Calculated properties

Within MACE-MPA-0 (machine-learned potential), AlZnAgPd (space group P4/nmm, #129) is found to have a relative energy vs. F4̄3m ordering of -13.29 meV/atom.

Within DFT-r2SCAN, CoIrLaCa (space group Amm2, #38) (remark: doubtful: it includes the strain energy of another functional's geometry) is found to have an E_form of -0.26 eV per atom.